According to DFT (r2SCAN), Cl substituting for O (next to 2 Al) in Ca2MnAlO5 (Ima2) (1 in 20) has an a of 15.15 Å, a cell length b of 5.542 Å, a c lattice constant of 5.368 Å, a mean dopant-site bond length (CN = 2) of 2.342 Å and a change in cell volume per atom of 5.160 %.